## TiV2Ir5 (Pbam)
r²SCAN results
magnitude of the V quadrupole coupling constant: 0.675 MHz
max. NQR freq. (V): 0.135 MHz

## Ba2PdCrO6 (P-3m1)
r²SCAN results
magnitude of the Cr quadrupole coupling constant: 32.6 MHz
max. NQR freq. (Cr): 16.3 MHz
zz component of the O electric-field-gradient tensor in its principal axis system: 12.0 ×10²¹ V/m²
ηQ(O): 0.68
magnitude of the O quadrupole coupling constant: 7.41 MHz
max. NQR freq. (O): 2.07 MHz

## C12H9BrN4O (P-1)
r²SCAN+rVV10 results
magnitude of the Br quadrupole coupling constant: 548 MHz
max. NQR freq. (Br): 274 MHz

## LiYbNb2O6F (I-4m2)
r²SCAN results
magnitude of the Nb quadrupole coupling constant: 27.2 MHz
max. NQR freq. (Nb): 4.53 MHz
zz component of the F electric-field-gradient tensor in its principal axis system: 2.96 ×10²¹ V/m²
ηQ(F): 0.00

## Rb2CuAgH4 (Fddd)
r²SCAN results
magnitude of the Cu quadrupole coupling constant: 21.3 MHz
max. NQR freq. (Cu): 10.7 MHz
zz component of the Ag electric-field-gradient tensor in its principal axis system: -16.0 ×10²¹ V/m²
ηQ(Ag): 0.06
zz component of the H electric-field-gradient tensor in its principal axis system: -0.40 ×10²¹ V/m²
ηQ(H): 0.86

## Ba2ScSb2 (Ibam)
r²SCAN+rVV10 results
magnitude of the Sc quadrupole coupling constant: 15.4 MHz
max. NQR freq. (Sc): 3.28 MHz
zz component of the Sb electric-field-gradient tensor in its principal axis system: 7.97 ×10²¹ V/m²
ηQ(Sb): 0.24
magnitude of the Sb quadrupole coupling constant: 105 MHz
max. NQR freq. (Sb): 31.0 MHz

## C8H5Br3FNO (P-1)
r²SCAN+rVV10 results
magnitude of the N quadrupole coupling constant: 3.57 MHz
max. NQR freq. (N): 3.01 MHz
zz component of the F electric-field-gradient tensor in its principal axis system: 27.2 ×10²¹ V/m²
ηQ(F): 0.12

## C28H20Br2HgN8O2 (P-1)
r²SCAN+rVV10 results
magnitude of the Br quadrupole coupling constant: 181 MHz
max. NQR freq. (Br): 97.6 MHz

## CaLaRhCu (Amm2)
r²SCAN results
magnitude of the La quadrupole coupling constant: 14.5 MHz
max. NQR freq. (La): 3.10 MHz
zz component of the Rh electric-field-gradient tensor in its principal axis system: -7.00 ×10²¹ V/m²
ηQ(Rh): 0.76
zz component of the Cu electric-field-gradient tensor in its principal axis system: 4.13 ×10²¹ V/m²
ηQ(Cu): 0.93

## Ga2TeSeS (Cc)
r²SCAN+rVV10 results
magnitude of the S quadrupole coupling constant: 17.9 MHz
max. NQR freq. (S): 9.06 MHz

## NdBi2O4Cl (P4/mmm)
r²SCAN results
magnitude of the O quadrupole coupling constant: 4.62 MHz
max. NQR freq. (O): 1.24 MHz
zz component of the Cl electric-field-gradient tensor in its principal axis system: -0.37 ×10²¹ V/m²
ηQ(Cl): 0.00
magnitude of the Cl quadrupole coupling constant: 0.735 MHz
max. NQR freq. (Cl): 0.368 MHz

## NbFeRuZn (I-4m2)
r²SCAN results
magnitude of the Zn quadrupole coupling constant: 0.261 MHz
max. NQR freq. (Zn): 0.078 MHz

## In2HfF11 (Ibam)
r²SCAN results
magnitude of the Hf quadrupole coupling constant: 1361 MHz
max. NQR freq. (Hf): 281 MHz

## CrSb(SeO3)4 (P21/c)
r²SCAN+U results
magnitude of the Sb quadrupole coupling constant: 72.0 MHz
max. NQR freq. (Sb): 21.1 MHz

## CaPd3Cu2 (P6/mmm)
r²SCAN results
magnitude of the Pd quadrupole coupling constant: 118 MHz
max. NQR freq. (Pd): 32.9 MHz
zz component of the Cu electric-field-gradient tensor in its principal axis system: -4.70 ×10²¹ V/m²
ηQ(Cu): 0.00
magnitude of the Cu quadrupole coupling constant: 25.0 MHz
max. NQR freq. (Cu): 12.5 MHz

## ThCrB4 (Pbam)
r²SCAN results
magnitude of the Cr quadrupole coupling constant: 16.7 MHz
max. NQR freq. (Cr): 8.45 MHz

## BaCuAs2 (Cmcm)
r²SCAN results
magnitude of the Cu quadrupole coupling constant: 3.21 MHz
max. NQR freq. (Cu): 1.65 MHz

## Sc4CoNi2Cu (R-3m)
r²SCAN results
magnitude of the Ni quadrupole coupling constant: 1.19 MHz
max. NQR freq. (Ni): 0.594 MHz
zz component of the Cu electric-field-gradient tensor in its principal axis system: -0.80 ×10²¹ V/m²
ηQ(Cu): 0.00
magnitude of the Cu quadrupole coupling constant: 4.25 MHz
max. NQR freq. (Cu): 2.13 MHz

## CaSc2Co9 (R-3m)
r²SCAN results
magnitude of the Sc quadrupole coupling constant: 4.63 MHz
max. NQR freq. (Sc): 0.992 MHz

## Hf2PdAu6 (C2/m)
r²SCAN results
magnitude of the Pd quadrupole coupling constant: 147 MHz
max. NQR freq. (Pd): 43.4 MHz

## Ba2CuAlF9 (P21)
r²SCAN+U results
magnitude of the Al quadrupole coupling constant: 3.51 MHz
max. NQR freq. (Al): 0.990 MHz

## C18H15IO (P21)
r²SCAN+rVV10 results
magnitude of the I quadrupole coupling constant: 1777 MHz
max. NQR freq. (I): 533 MHz

## Zr2TiTe4 (C2/m)
r²SCAN+rVV10 results
magnitude of the Ti quadrupole coupling constant: 16.9 MHz
max. NQR freq. (Ti): 3.58 MHz

## BaOs2O6 (P-31m)
r²SCAN results
magnitude of the O quadrupole coupling constant: 2.94 MHz
max. NQR freq. (O): 0.827 MHz